First-principles data

Al1 Ga10 Hf4 Zn1 [P4mm, #99]
functional: r2SCAN
Hf 5d PDOS at EF (states/eV/Hf atom): 0.42
Zn 3d PDOS at EF (states/eV/Zn atom): 0.010
Ga 4s PDOS at EF (states/eV/Ga atom): 0.035
Ga 4p PDOS at EF (states/eV/Ga atom): 0.11
Al 3p PDOS at EF (states/eV/Al atom): 0.092